{"compound": "Ti2CoRu2IrAl2(0001) slab", "space_group": "R3m", "system": "spin-restricted", "method": "DFT-PBEsol", "γ_surf [J m-2]": 3.19}
{"compound": "Sr4Be6AlSi(10-11) slab", "space_group": "P-6m2", "method": "r2SCAN+rVV10", "γ_surf [J m-2]": 0.63}
{"compound": "Ta6PtAl(210) slab", "space_group": "Pm-3", "method": "DFT (r2SCAN)", "γ_surf [J m-2]": 2.74}
{"compound": "Tm3Mg11", "space_group": "Immm", "system": "(031) surface", "method": "DFT (r2SCAN)", "γ_surf [J m-2]": 0.88}
{"compound": "Au2Be", "space_group": "I4/mmm", "system": "(001) surface", "method": "DFT (r2SCAN)", "γ_surf [J m-2]": 0.80}
{"compound": "LiCa7Lu2BiS4F16(100) slab", "space_group": "I4mm", "method": "r2SCAN+rVV10", "γ_surf [J m-2]": 0.82}
{"compound": "BaPt3Zn2", "space_group": "Cmcm", "system": "(310) surface", "method": "r2SCAN+rVV10", "γ_surf [J m-2]": 1.17}
{"compound": "IrSb(20-21) slab", "space_group": "P63/mmc", "method": "DFT (r2SCAN)", "γ_surf [J m-2]": 1.04}
{"compound": "CaV2O6(10-10) slab", "space_group": "P-3", "method": "DFT (r2SCAN)", "γ_surf [J m-2]": 0.48}
{"compound": "ZnMoN2", "space_group": "P63mc", "system": "(10-12) surface", "method": "r2SCAN+rVV10", "γ_surf [J m-2]": 2.52}
{"compound": "SrLaFe9Pt3InSb36", "space_group": "P3", "system": "(01-11) surface, no spin", "method": "DFT (r2SCAN)", "remark": "may be polar", "γ_surf [J m-2]": 0.98}
{"compound": "Ni11GaGe6O24(01-13) slab", "space_group": "P-3m1", "method": "DFT (r2SCAN)", "γ_surf [J m-2]": 1.33}
{"compound": "FeCo4Ni2CuB4", "space_group": "Pm", "system": "(301) surface", "method": "DFT (r2SCAN)", "γ_surf [J m-2]": 2.72}
{"compound": "WC-type RuB(20-21) slab", "method": "DFT (r2SCAN)", "γ_surf [J m-2]": 3.08}
{"compound": "Fe3Zn(111) slab", "space_group": "Fm-3m", "method": "DFT (r2SCAN)", "γ_surf [J m-2]": 2.18}
{"compound": "Si(SeO3)2(100) slab", "space_group": "Pa-3", "method": "r2SCAN+rVV10", "γ_surf [J m-2]": 0.99}